According to r2SCAN+rVV10, the GaSe(1L)/Al2Se3(1L) stack (polar Al2Se3, α-In2Se3 prototype) (1×1 on 1×1 cells, the polar layer strained to fit, the polar layer's dipole towards GaSe, which lies on its fourfold side) (remark: not checked against measurements) has a conduction band offset ΔEc (GaSe minus polar layer) of -0.585 eV and a vacuum-aligned CBM of GaSe (vacuum reference below the polar layer) of -5.407 eV. According to optB86b-vdW, single-layer GaSe stacked on polar single-layer CuBiP2Se6 (√3×√3 on 1×1 cells, rotated by 30°, the polar layer strained to fit, the polar layer's dipole away from GaSe, which lies on its side without the Cu) (remark: not checked against measurements) has a conduction band offset ΔEc (GaSe minus polar layer) of 0.741 eV and a vacuum-aligned CBM of GaSe (vacuum reference below the polar layer) of -3.607 eV.